First-principles data

When Mg on Ga's site in wurtzite GaN (P63mc) (charge 0, spin 1/2, about C1 symmetry, nucleus: Ga with 4 N at 1.91 to 1.96 Å, 1.91 Å from the atom with the most spin, mean of 2 alike, the higher in isotropic coupling's size of 2 such) is calculated with PBEsol on HSE06 geometries (remark: may not be the lowest state of this charge; the cell is far too small for this state; not a gapped ground state in this method), the ⁶⁹Ga quadrupolar coupling constant CQ is -10.8 MHz and the Voronoi spin population of the atom is 0.001 electrons.
We ran PBEsol on HSE06 geometries on interstitial O in β-Ga2O3 (C2/m) (charge -1, spin 1/2, about Ci symmetry, nucleus: Ga with 5 O at 1.86 to 2.00 Å, 2.0 Å from the atom with the most spin, mean of 2 alike) (remark: this charge is never the stable one) and found that its ⁶⁹Ga quadrupolar coupling constant CQ is -17.3 MHz and its Voronoi spin population of the atom is -0.007 electrons.
We ran DD-PBE0 on HSE06 geometries on Se on O's site in InGaZnO4 (P2/m) (Ga and Zn ordered in rows, charge +1, spin 1/2, on the O site with 2 Ga and 2 Zn at a mean 2.03 Å, about Cs symmetry, nucleus: Ga with 3 O at 1.81 to 1.88 Å and 1 Se at 2.33 Å, 2.33 Å from the atom with the most spin, mean of 2 alike) (remark: this charge is never the stable one; the sign means little, as η is near 1) and found that its ⁶⁹Ga quadrupolar coupling constant CQ is 29.9 MHz.